- ZrHfTiO (Immm): r²SCAN mean distance from Hf to its 2 nearest neighbours 2.205 Å